First-principles data

- FeSc(AsO4)2 (I-4m2): r2SCAN+U and HSE06 stiffness coefficient c11 262 GPa, stiffness coefficient c12 70.9 GPa, stiffness coefficient c13 129 GPa, stiffness coefficient c33 366 GPa, stiffness coefficient c44 79.3 GPa, stiffness coefficient c66 40.3 GPa
- silver vanadium telluride Ag3VTe4 (P-43m): r2SCAN+rVV10 and r2SCAN stiffness coefficient c11 38.2 GPa, stiffness coefficient c12 13.8 GPa, stiffness coefficient c44 6.2 GPa
- CaLa4Si3O13 (P63): r2SCAN stiffness coefficient c11 191 GPa, stiffness coefficient c12 80.0 GPa, stiffness coefficient c13 81.7 GPa, stiffness coefficient c33 233 GPa, stiffness coefficient c44 47.0 GPa
- gehlenite Al2Ca2SiO7: r2SCAN stiffness coefficient c11 221 GPa, stiffness coefficient c12 92.7 GPa, stiffness coefficient c13 59.1 GPa, stiffness coefficient c33 172 GPa, stiffness coefficient c44 43.0 GPa, stiffness coefficient c66 83.7 GPa
- TlVO2(SO4)·3H2O (P21): r2SCAN stiffness coefficient c46 -1.8 GPa
- platinum scandium tantalum oxide PtScTaO6 (P42nm): r2SCAN stiffness coefficient c11 271 GPa, stiffness coefficient c12 206 GPa, stiffness coefficient c13 173 GPa, stiffness coefficient c33 443 GPa, stiffness coefficient c44 91.8 GPa, stiffness coefficient c66 212 GPa
- Ba2MgAs2 (Cmc21): r2SCAN+rVV10 and r2SCAN stiffness coefficient c44 20.7 GPa, stiffness coefficient c55 30.8 GPa, stiffness coefficient c66 29.0 GPa
- sodium iron oxide Na4FeO3 (Cc): r2SCAN+U and HSE06 stiffness coefficient c44 21.6 GPa, stiffness coefficient c55 25.6 GPa, stiffness coefficient c66 25.3 GPa, stiffness coefficient c15 12.1 GPa, stiffness coefficient c25 2.9 GPa, stiffness coefficient c35 -0.8 GPa
- ordered Cd0.5Zn0.5Se (Cm): r2SCAN+rVV10 and r2SCAN stiffness coefficient c11 98.9 GPa, stiffness coefficient c12 37.0 GPa, stiffness coefficient c13 46.0 GPa, stiffness coefficient c22 92.1 GPa, stiffness coefficient c23 49.1 GPa, stiffness coefficient c33 90.1 GPa
- InSbSe (Cm): r2SCAN+rVV10 and r2SCAN stiffness coefficient c46 8.5 GPa
- copper gallium aluminum selenide Cu3GaAl2Se6 (C2): r2SCAN stiffness coefficient c11 120 GPa, stiffness coefficient c12 58.9 GPa, stiffness coefficient c13 34.0 GPa, stiffness coefficient c22 98.7 GPa, stiffness coefficient c23 58.9 GPa, stiffness coefficient c33 120 GPa
- SrB12H12 (P31c): r2SCAN stiffness coefficient c11 36.9 GPa, stiffness coefficient c12 16.6 GPa, stiffness coefficient c13 11.2 GPa, stiffness coefficient c33 43.8 GPa, stiffness coefficient c44 12.6 GPa, stiffness coefficient c15 -1.4 GPa